First-principles data

amorphous Si3N4 surface with 4.3 NH2 nm⁻² and 4.3 NH nm⁻², reaction Mo(CO)6 → Mo(CO)5* + CO at a full inhibitor layer of 2,2,6,6-tetramethyl-3,5-heptanedione (enol) (bound by Hthd + NH2* → C11H19O2* + NH3; 1.7 per nm²), 1.16 nm² cell, gas at 10 Pa
functional: transition-state theory on ωB97M-V//r2SCAN+rVV10
remark: not checked against measurements; from a constrained structure, not a true saddle; its edge-sharing tetrahedra may be unusually reactive; one patch of a glass that a learned potential made; the slab has a lower form; with estimated vibrations
log10[k(250 °C)/s⁻¹] for the adsorbed precursor state reacting: -41.6

a-SiO2 with a surface OH coverage of 4.1 per nm², reaction [C7H17NO2Si]H* + Ru(EtCp)2 → [C7H17NO2Si]Ru(EtCp)* + EtCpH (Ru(EtCp)2 = bis(ethylcyclopentadienyl)ruthenium) at a full inhibitor layer of (3-aminopropyl)triethoxysilane (bound by APTES + H* → SiC7H18NO2* + C2H6O; 1.4 per nm²), 1.45 nm² cell, gas at 10 Pa
functional: transition-state theory on optB88-vdW//r2SCAN+rVV10
remark: not checked against measurements; an unconfirmed saddle; one patch of a glass that a learned potential made; the slab has a lower form; with estimated vibrations
log10[k(250 °C)/s⁻¹] for the adsorbed precursor state reacting: -12.0

a-HfO2 with a surface OH coverage of 6.7 per nm², reaction [CH3S]* + Hf(NMe2)4 → NMe2* + [CH3S]Hf(NMe2)3 (Hf(NMe2)4 = tetrakis(dimethylamido)hafnium) at a full inhibitor layer of methanethiol (bound by MeSH + OH* → CH3S* + H2O; 3.3 per nm²), less one molecule per cell,, 1.19 nm² cell, gas at 10 Pa
functional: transition-state theory on optB88-vdW//r2SCAN+rVV10
remark: not checked against measurements; from a constrained structure, not a true saddle; one patch of a glass that a learned potential made; the products lie above the transition state; with estimated vibrations
log10[k(250 °C)/s⁻¹] for the adsorbed precursor state reacting: 6.0

pristine Co(0001), reaction Ru(EtCp)2 → Ru(EtCp)* + EtCp* (Ru(EtCp)2 = bis(ethylcyclopentadienyl)ruthenium) at a full inhibitor layer of bis(dimethylamino)dimethylsilane (bound by SiMe2(NMe2)2 → SiC6H17N2* + ½ H2; 0.7 per nm²), 1.47 nm² cell, gas at 10 Pa
functional: transition-state theory on rev-vdW-DF2//r2SCAN+rVV10
remark: not checked against measurements; from a constrained structure, not a true saddle; the inhibitors move aside, over an unknown barrier; with estimated vibrations
log10[k(250 °C)/s⁻¹] for the adsorbed precursor state reacting: 11.9

a-Al2O3 with a surface OH coverage of 7.2 per nm², reaction O-H* + Mo(NtBu)2(NMe2)2 → O-Mo(NtBu)2(NMe2)* + HNMe2 (Mo(NtBu)2(NMe2)2 = bis(tert-butylimido)bis(dimethylamido)molybdenum) at a full inhibitor layer of butylphosphonic acid (bound by BuPO3H2 + OH* → PC4H10O3* + H2O; 5.4 per nm²), 1.11 nm² cell, gas at 10 Pa
functional: transition-state theory on HSE06-D3(BJ)//r2SCAN+rVV10
remark: not checked against measurements; crowded by its periodic images; from a constrained structure, not a true saddle; one patch of a glass that a learned potential made; the reference layer relaxed to a lower form; the slab has a lower form; with estimated vibrations
log10[k(250 °C)/s⁻¹] for the adsorbed precursor state reacting: -166.9

pristine Ru(0001), reaction Ru(tmm)(CO)3 → Ru(tmm)(CO)2* + CO* (Ru(tmm)(CO)3 = tricarbonyl(trimethylenemethane)ruthenium), 1.01 nm² cell, gas at 10 Pa
functional: transition-state theory on optB88-vdW//r2SCAN+rVV10
remark: r2SCAN+rVV10 missed its lab check on sticking probabilities; an unconfirmed saddle; the adsorbed molecule has a nearly broken bond; with estimated vibrations
log10[k(250 °C)/s⁻¹] for the adsorbed precursor state reacting: 11.9